First-principles data

ωB97M-V//r²SCAN+rVV10 gives the reaction O-H* + MoO2Cl2 → O-MoO2Cl* + HCl on GaN(0001) with 75% of the surface Ga atoms bearing OH and 25% bearing H2O (simulation cell cross-section 1.05 nm²) (remark: r2SCAN+rVV10 missed its lab check on barriers; a lower path may exist; includes a rearrangement of the surface; other bonds change too; the polar slab has an unscreened field; the slab has a lower form) an activation barrier relative to the adsorbed state of 1.24 eV.
ωB97M-V//r²SCAN+rVV10 predicts that the reaction O-[C6H12BO2]* + HfCl4 → O-HfCl3* + [C6H12BO2]Cl at a full inhibitor layer of pinacolborane (bound by HBpin + H* → BC6H12O2* + H2; 3.3 per nm²) on OH-terminated amorphous HfO2 (6.7 OH nm⁻²) (simulation cell cross-section 1.19 nm²) (remark: not checked against measurements; a surface atom is drawn up, over an unknown barrier; an unconfirmed saddle; includes a rearrangement of the surface; one patch of a glass that a learned potential made; other bonds change too; the top may be a constrained point on the way into the layer) has a ΔE‡ relative to the separated reactants of 0.94 eV and an activation barrier relative to the adsorbed state of 1.44 eV.
optB88-vdW//r²SCAN+rVV10 predicts that the reaction HfCp(NMe2)3 → C11H22HfN3* + H* (by C-H scission; HfCp(NMe2)3 = (cyclopentadienyl)tris(dimethylamido)hafnium) at a full inhibitor layer of butyl(dimethylamino)dimethylsilane (bound by SiMe2(nBu)(NMe2) → SiC8H20N* + ½ H2; 1.9 per nm²), less one molecule per cell, on clean Ru(0001) surface (simulation cell cross-section 1.57 nm²) (remark: not checked against measurements; the inhibitors move aside, over an unknown barrier) has an adsorbed-product state energy with respect to the isolated reactants of -2.06 eV.
transition-state theory on rev-vdW-DF2//r²SCAN+rVV10 gives the reaction Ru(EtCp)2 → C14H17Ru* + H* (by C-H scission, on the surface's metal atoms; Ru(EtCp)2 = bis(ethylcyclopentadienyl)ruthenium) on Mo(110) with a (2×1) array of threefold-coordinated O adatoms at a coverage of 0.5 ML (surface cell area 1.12 nm², p = 10 Pa) (remark: this method missed its lab check on sticking probabilities) an Arrhenius activation energy E_a with the adsorbed state as initial state, T = 250 °C of 0.57 eV, a log k (base 10, k in s⁻¹) for the surface reaction from the adsorbed state at 250 °C of 7.1, a log10 k_r (reverse reaction, k_r in s⁻¹) at 250 °C of 5.8 and a log10 of the reaction probability at 250 °C of -2.2.
ωB97M-V//r²SCAN+rVV10 predicts that the reaction CCTBA → Co2(CO)5(C6H10)* + CO (CCTBA = dicobalt hexacarbonyl tert-butylacetylene) on methylated a-SiO2 slab modeling SiOCH, bearing 2.8 Si-CH3 groups and 1.4 OH groups per nm² (simulation cell cross-section 1.45 nm²) (remark: not checked against measurements; its electronic state is in doubt; one patch of a glass that a learned potential made; the slab may have a lower form) has a reaction energy including product desorption, relative to the separated reactants of 0.23 eV.
r²SCAN+rVV10 gives the reaction [C4H9S]* + MoCl5 → Cl* + [C4H9S]MoCl4 at a full inhibitor layer of butanethiol (bound by BuSH → C4H9S* + ½ H2; 5.9 per nm²) on bare Cu(100) (1.01 nm² cell) (remark: not checked against measurements; a lower path may exist; an inhibitor lifts off the surface, over an unknown barrier; from a constrained structure, not a true saddle; includes a rearrangement of the surface; other bonds change too; the top may be a constrained point on the way into the layer) a ΔE‡ relative to the separated reactants of -0.12 eV.
transition-state theory on optB88-vdW//r²SCAN+rVV10 predicts that MoCl5 adsorbed on a full inhibitor layer of aniline (bound by aniline → aniline*; 0.9 per nm²) on a-Al2O3 surface covered with fluorine at 7.2 atoms/nm² (simulation cell cross-section 1.11 nm²) (remark: not checked against measurements; one patch of a glass that a learned potential made; the slab has a lower form; with estimated vibrations) has a k_B T² d ln k_des/dT for molecular desorption at 400 °C of 0.99 eV, a log10 of the molecular desorption rate constant in s⁻¹ at 250 °C of 9.1, a log10 of the molecular desorption rate constant in s⁻¹ at 400 °C of 11.2 and a log10 of the molecular desorption rate constant in s⁻¹ at 550 °C of 12.6.
r²SCAN+rVV10 predicts that HfCl4 adsorbed on a full inhibitor layer of pinacolborane (bound by HBpin + H* → BC6H12O2* + H2; 1.7 per nm²), less one molecule per cell, on amorphous Si3N4 surface with 4.3 NH2 nm⁻² and 4.3 NH nm⁻² (simulation cell cross-section 1.16 nm²) (remark: not checked against measurements; one patch of a glass that a learned potential made; the slab has a lower form) has an adsorption energy of the intact molecule, negative when bound of -2.05 eV.
r²SCAN+rVV10 gives the reaction [C6H6N]* + MoO2Cl2 → Cl* + [C6H6N]MoO2Cl at a full inhibitor layer of aniline (bound by aniline + OH* → C6H6N* + H2O; 3.6 per nm²), less one molecule per cell, on wurtzite CoO(0001) with 5.7 bridging OH per nm² (a model of cobalt's native oxide) (1.40 nm² cell) (remark: not checked against measurements) an adsorbed-product state energy with respect to the isolated reactants of -2.17 eV.
transition-state theory on r²SCAN+rVV10 predicts that the reaction Hf(MeCp)2Me2 → C14H19Hf* + H* (by C-H scission, on the surface's metal atoms; Hf(MeCp)2Me2 = dimethylbis(methylcyclopentadienyl)hafnium) on TiN (100), bare (surface cell area 1.78 nm², p = 10 Pa) (remark: this method missed its lab check on sticking probabilities; assumes that the H is carried off; other bonds change too) has a log₁₀ of the net reaction rate per surface site (s⁻¹) at 150 °C, side reactions ignored of -3.6, a log₁₀ of the net reaction rate per surface site (s⁻¹) at 250 °C, side reactions ignored of -3.3, a log₁₀ of the net reaction rate per surface site (s⁻¹) at 350 °C, side reactions ignored of -3.0 and a log₁₀ of the net reaction rate per surface site (s⁻¹) at 450 °C, side reactions ignored of -2.8.
transition-state theory on HSE06-D3(BJ)//r²SCAN+rVV10 gives the reaction Si-H* + Hf(NEtMe)4 → Si-Hf(NEtMe)3* + HNEtMe (Hf(NEtMe)4 = tetrakis(ethylmethylamido)hafnium) on Si(100)-(2×1) with one Si–OH and one Si–H per dimer and all Si–OH sites along the same edge of the row (surface cell area 1.18 nm², p = 10 Pa) (remark: r2SCAN+rVV10 missed its lab check on sticking probabilities; crowded by its periodic images; with estimated vibrations) a log₁₀ of the net reaction rate per surface site (s⁻¹) at 150 °C, side reactions ignored of -1.7, a log₁₀ of the net reaction rate per surface site (s⁻¹) at 250 °C, side reactions ignored of -2.4, a log₁₀ of the net reaction rate per surface site (s⁻¹) at 350 °C, side reactions ignored of -2.8 and a log₁₀ of the net reaction rate per surface site (s⁻¹) at 450 °C, side reactions ignored of -3.1.
transition-state theory on HSE06-D3(BJ)//r²SCAN+rVV10 gives MoCl5 adsorbed on a full inhibitor layer of (dimethylamino)trimethylsilane (bound by SiMe3(NMe2) + H* → SiC3H9* + C2H7N; 2.8 per nm²) on hydroxylated (0001) face of hexagonal wurtzite ZnO with OH in bridging positions at 5.6 groups per nm² (surface cell area 1.44 nm², p = 10 Pa) (remark: not checked against measurements; its electronic state is in doubt; the polar slab has an unscreened field; with estimated vibrations) a log10(equilibrium coverage) of the molecularly adsorbed species at 400 °C, as a fraction of sites and with reactions neglected of -10.8.
transition-state theory on optB88-vdW//r²SCAN+rVV10 gives tetrakis(dimethylamido)hafnium adsorbed on a full inhibitor layer of CF3C2H4SH (bound by CF3C2H4SH → C3H4SF3* + ½ H2; 6.1 per nm²) on bare W(110) (1.48 nm² cell, gas at 10 Pa) (remark: not checked against measurements; with estimated vibrations) a log10(equilibrium coverage) of the molecularly adsorbed species at 250 °C, as a fraction of sites and with reactions neglected of -8.1.